| Compound | Case | Theory | Remark | Result |
|---|---|---|---|---|
| low-density a-InGaZnO4 (ρ = 5.53 g/cm³) | Ga atom (bonded to 4 O at 1.84 to 1.87 Å), non-defective cell, melt-quench realization 5 | HSE06 on r2SCAN geometries | such values missed their lab check; a learned potential made the glass; the sign means little, as η is near 1 | quadrupole interaction constant C_Q of the ⁷¹Ga nucleus 13.3 MHz |
| am-Ga2O3 | Ga atom (bonded to 5 O; to 4 O without the defect; 3.35 Å from the defect) at an O vacancy (charge +2; the missing O was bonded to 3 Ga; nearest metals Ga at 2.3 Å, Ga at 2.4 Å, Ga at 2.7 Å, Ga at 3.0 Å and Ga at 3.3 Å) | HSE06 on r2SCAN geometries | such values missed their lab check; a learned potential made the glass | quadrupole interaction constant C_Q of the ⁷¹Ga nucleus 18.3 MHz |
| a-In–Ga–Zn–O with cation ratio In:Ga:Zn = 1:3:2 | Ga atom (bonded to 4 O; 3.55 Å from the defect) at interstitial H (charge -1; as H on metal; nearest metals Zn at 1.9 Å, In at 1.9 Å, Ga at 2.6 Å, In at 2.8 Å and Zn at 2.8 Å) | HSE06 on r2SCAN geometries | such values missed their lab check; a learned potential made the glass; usually not the lowest form at this charge; includes a lasting rearrangement of the glass | quadrupole interaction constant C_Q of the ⁷¹Ga nucleus 34.1 MHz |
| a-In–Ga–Zn–O with cation ratio In:Ga:Zn = 3:1:2 | Ga atom (neighbours O at 1.94, 1.99, 1.99, 2.11 and 2.13 Å; H at 1.71 Å; nearest metal Ga at 2.87 Å; 1.71 Å from the defect) at an O vacancy holding two H (charge 0; as two H on metals; the missing O was bonded to 2 In and 1 Ga; nearest metals In at 1.8 Å, Ga at 2.1 Å, In at 2.4 Å, Ga at 3.1 Å and Zn at 3.4 Å) | HSE06 on r2SCAN geometries | such values missed their lab check; a learned potential made the glass; includes a lasting rearrangement of the glass; the sign means little, as η is near 1 | quadrupole interaction constant C_Q of the ⁷¹Ga nucleus 9.7 MHz; EFG asymmetry parameter η 0.96 |
| a-In–Ga–Zn–O with cation ratio In:Ga:Zn = 1:2:1 | Ga atom (bonded to 5 O; to 4 O without the defect; 2.45 Å from the defect) at interstitial H (charge +1; as a hydroxyl; nearest metals Ga at 2.4 Å, Ga at 2.4 Å, Ga at 2.7 Å, Ga at 2.8 Å and Ga at 3.2 Å) | LAK on r2SCAN geometries | such values missed their lab check; a learned potential made the glass; includes a lasting rearrangement of the glass | quadrupole interaction constant C_Q of the ⁷¹Ga nucleus -14.5 MHz |